Calculations on NaSn₂IBr₄ in C2/m with r²SCAN+rVV10 yield a hull distance of 30 meV per atom, an atomisation energy per atom of 2.92 eV atom⁻¹, a theoretical density of 4.84 g/cm^3 and a spin-orbit-corrected formation energy per atom of -0.979 eV atom⁻¹.
With r2SCAN meta-GGA, we obtain for Ba₉Pt₂Au₄ in P3̄c1 a Ba–Pt nearest-neighbor distance of 3.13 Å and a Ba–Au nearest-neighbor distance of 3.30 Å.
With r2SCAN meta-GGA, we obtain for La3Ag9Zn2 in Immm a reflectivity at 450 nm of 58 %, a reflectivity at 550 nm of 65 %, a reflectivity at 633 nm of 66 % and a reflectivity at 650 nm of 67 %.
With r2SCAN meta-GGA, we obtain for YRuIr in Imma a cohesive energy including spin-orbit coupling of 6.13 eV atom⁻¹.
Calculations on KHgF₆ in P1̄ with r2SCAN meta-GGA yield a Hg–F nearest-neighbor distance of 1.93 Å and a K–F nearest-neighbor distance of 2.72 Å.
With GW (G0W0 from HSE06), we obtain for CuAu-type copper indium diselenide a Z(VBM) of 0.74 and a renormalisation factor Z at the conduction-band minimum of 0.79.
Calculations on Hf₆CN₅ in C2/m with r2SCAN meta-GGA yield a Hf–C nearest-neighbor distance of 2.23 Å and a Hf–N nearest-neighbor distance of 2.26 Å.
Calculations on Fr₃NpF₆ in C2/m with HSE06 hybrid DFT yield a calculated band gap of 1.76 eV.
Calculations on Ta2NbGe6 in C222 with r2SCAN meta-GGA yield a real part of the dielectric function at 633 nm of 24 and an ε_2 at 633 nm of 31.
With HSE06 hybrid DFT, we obtain for silica (SiO₂) in Cmc2₁ a calculated band gap of 7.58 eV. As measured, SiO2 (amorphous, fused silica) has a band gap of 9.0 eV (298 K).
With r2SCAN meta-GGA, we obtain for LaCeCuS₄ in P2₁/m a mean Bader basin volume V_Bader of La of 20.5 Å3, a mean Bader basin volume V_Bader of Ce of 19.4 Å3, a mean Bader basin volume V_Bader of Cu of 12.1 Å3 and a mean Bader basin volume V_Bader of S of 24.9 Å3.
With r2SCAN meta-GGA, we obtain for CrFe₂CoP₂ in Pmc2₁ an electronic DOS at the Fermi energy of 0.43 per eV per atom.
Calculations on Sr2LaZn2As4 in C2/m with r²SCAN+rVV10 yield a reflectivity at 450 nm of 42 %, a reflectivity at 550 nm of 38 %, a reflectivity at 633 nm of 33 % and a reflectivity at 650 nm of 33 %.
With r2SCAN meta-GGA, we obtain for PaNiBN in P4/nmm an absolute value of the spin moment μ_S at the Ni site (SOC included) of 0.45 μB.
With r2SCAN meta-GGA, we obtain for LaYIn₄ in Imm2 a ρ × λ (worst axis) of 27.6 ×10⁻¹⁶ Ω m² and a current spin polarization of 11 %.
Calculations on ScMg₂Al in Cmcm with r2SCAN meta-GGA yield a mean Bader basin volume V_Bader of Sc of 14.7 Å3, a mean Bader basin volume V_Bader of Mg of 9.8 Å3 and a mean Bader basin volume V_Bader of Al of 44.8 Å3.
With r2SCAN meta-GGA, we obtain for UBN in Cmcm a solar absorptivity of the opaque material of 50 %, a daylight transmission at 10 nm thickness of 27 % and a mean ε2 over 800–2500 nm (interband only, no Drude term) of 29.
With r²SCAN+U, we obtain for RaSrCu₂O₄ in P4/mmm a ΔH_f of -1.84 eV atom⁻¹.
Calculations on Sr₂Ni₂In in C2/c with r2SCAN meta-GGA yield a ħω_p of 2.22 eV, a root-mean-square Fermi velocity of 2.80 ×10⁵ m/s, a λ × ρ_0 of 31.9 ×10⁻¹⁶ Ω m², a lowest free-carrier plasma energy of 1.88 eV, a highest plasma frequency ω_p in any direction of 2.65 eV and a ρ × λ (best axis) of 24.0 ×10⁻¹⁶ Ω m².
Calculations on RbRuOsO₆ in Imma with r2SCAN meta-GGA yield a magnetization M of 0.00 μB per atom.
With r²SCAN+rVV10 shifted to the HSE06 gap, we obtain for pyridine iodine monochloride (C₅H₅NICl) in P2₁/m a refractive index in the long-wavelength limit of 1.88, a high-frequency dielectric constant ε_∞ of 3.54, a 589 nm refractive index of 1.97, a static electronic birefringence of 0.324, a refractive-index anisotropy at 589 nm of 0.366 and an Abbe number V_d of 10.
Calculations on Sc3Pd2Zn in P4/mmm with r2SCAN meta-GGA yield a real part of the dielectric function at 633 nm of -5.6 and an ε_2 at 633 nm of 8.4.
Calculations on TlCrTeO6 in P-31c with r2SCAN meta-GGA yield a V/N of 12.1 Å³ per atom.
Calculations on silver(II) fluorosulfate (AgS₂O₆F₂) in P2₁/c with r²SCAN shifted to the HSE06 gap yield a calculated absorption onset energy minus bandgap of 0.34 eV, a direct optical absorption onset E_onset at 10 μm⁻¹ of 2.49 eV, a direct absorption coefficient at 589 nm of 0.00 per μm and an ideal solar cell efficiency for a 0.5 μm thick absorber with direct absorption only of 13.0 %.
With r²SCAN+rVV10, we obtain for BaMo₆Te₃S₃ in P6̄ an absorption cross section per particle volume (C_abs/V) for a small sphere immersed in water, 400 to 700 nm of 6.2 μm²/μm³ and an absorption cross section per particle volume (C_abs/V) for a small sphere immersed in water, 700 to 1350 nm of 1.3 μm²/μm³.
Calculations on nickel phosphorus trisulfide (NiPS₃) in C2/m with r²SCAN+rVV10 yield an in-plane effective electron mass m*_e,∥ of 3.1 m_e, a conduction-band density-of-states effective mass of 4.7 m_e, an electron effective density of states (Nc) at 300 K of 2.6e+20 cm⁻³, an energy difference from the first conduction band to the next with the same spin of 0.01 eV, an effective mass of holes of 1.9 m_e and an intralayer hole effective mass of 1.8 m_e.
Calculations on Hf₃In₄ in P4/mbm with r2SCAN meta-GGA yield a mean Bader basin volume V_Bader of Hf of 19.3 Å3 and a mean Bader basin volume V_Bader of In of 26.2 Å3.
With r²SCAN+rVV10, we obtain for RbBaInP2 in C2/m an In–P nearest-neighbor distance of 2.57 Å, a Ba–P nearest-neighbor distance of 3.13 Å and a Rb–P nearest-neighbor distance of 3.30 Å.
Calculations on Ca₂NiP₂ in C2/m with r2SCAN meta-GGA yield a compression modulus of 75 GPa.
Calculations on Cs₂PtBrCl₅ in I4mm with r²SCAN+rVV10 yield a ΔH_f of -1.53 eV atom⁻¹.
With r2SCAN meta-GGA, we obtain for Na₄In₃AlSe₈ in R3̄m a mean Bader charge on sodium atoms of 0.86 e, a mean Bader charge on indium atoms of 1.28 e, a mean Bader charge on aluminum atoms of 2.19 e and a mean Bader charge on selenium atoms of -1.18 e.
Calculations on KHI in R3m with r²SCAN+rVV10 yield an electron effective mass in the ab plane of 0.45 m_e and an electron effective mass along [001] of 1.6 m_e.